Computed values

Calculations on an O substitutional on Br (O_Br) in RbAuBr₄ in P2₁/c, #14 (site 4e at 0.46 0.7 0.33) with r2SCAN+rVV10 with HSE06 band edges yield a transition level above valence band (+1/0) of 1.23 eV, a transition level below conduction band (+1/0) of 1.20 eV, a transition level above valence band (0/-1) of 1.79 eV and a transition level below conduction band (0/-1) of 0.65 eV.
With DD-RSH-CAM, we obtain for S on P's site in Au3SnP7 in P21/m (site 4f at 0.28 0.09 0.2) a transition level above valence band (+1/0) of 0.38 eV and a transition level below conduction band (+1/0) of 0.01 eV.